Calculated properties

crystal & symmetry & case & method & remark & result \\
\hline
AuAlS2 & P2/c & - & DFT-r2SCAN & - & mean electron mass 0.29 electron masses \\
Ru3Ir3Co & R3m & (11-20) surface, 6.7 Å film & DFT-PBEsol & - & mean distance to the nearest neighbour 2.520 Å; distance between the film's outermost nuclei 5.120 Å; shortest distance between two atoms 2.400 Å \\
EuCoRuSi$_2$ & I$\bar{4}$m2, tetragonal & - & SevenNet-l3i5 (machine-learned potential) & - & shear modulus (Hill average) 52.94 GPa; Young's modulus (Hill average) 136.1 GPa; energy of mixing from EuRu2Si2 and EuCo2Si2 in the I4/mmm structure 25.78 meV/atom; Poisson's ratio (Hill average) 0.285; longitudinal speed of sound in a polycrystal 4.897 km/s; transverse speed of sound in a polycrystal 2.684 km/s \\
Ca3Pd4Bi2 & C2/m & (110) surface, 8.4 Å film & HSEsol+SOC & - & density of states within about 0.2 eV of the Fermi level 0.342 states/eV per atom \\
MgAuIn & F$\bar{4}$3m, cubic & Sn substituting for In, 1 of 16 replaced & DFT-HSE06 & doubtful & density of states within about 0.4 eV of the Fermi level 0.390 states/eV per atom \\
PtZn3 & Pmmn & (100) surface, 6.5 Å film & DFT-r2SCAN & - & surface energy 1.10 J/m² \\
WAs$_2$ & C2/m, monoclinic & Sn substituting for W, doped with 25% tin & DFT-PBEsol & - & density of states within about 0.4 eV of the Fermi level 0.406 states/eV per atom \\
alpha-cristobalite GeO$_2$(101) surface & - & thickness t = 8.2 Å & DFT-HSE06 & - & electron affinity 4.49 eV \\
MgLa2Y & C2/m & - & DFT-HSE06 & - & density of states within about 0.4 eV of the Fermi level 0.994 states/eV per atom \\
CaMgAuAl & C2/m & (001) surface, 22.7 Å film & DFT-HSE06 & doubtful: it includes the strain energy of another functional's geometry & surface energy 0.95 J/m² \\
Fe$_7$Co & Pmmm, orthorhombic & neutral Fe-site vacancy (site 4 of 5), 32-site supercell & DFT-r2SCAN & - & mean outward shift of the defect site's first shell of neighbours -0.101 Å; largest shift of a host atom 0.134 Å \\
BeZnTe$_2$(11$\bar{2}$0) surface & P3m1, trigonal & thickness t = 8.2 Å & HSE12s & - & electron affinity 2.99 eV \\